At the TASK level, a regular Si atom (as a self-trapping site) near the interface of amorphous SiO2 on amorphous InGaZnO4 (0.1 Å into the amorphous InGaZnO4 from interface 2, at a site bonded to 4 O) (remark: one site in one model; shallow levels aren't counted) shows a stable charge across the gap of amorphous InGaZnO4 of 0.00 e.